* triclinic W2Mo8AlNi intermetallic (P-1): TM (remark: doubtful: it includes the strain energy of another functional's geometry) energy of mixing from WMo4Al and WMo4Ni in the C2/m structure 6.215 meV/atom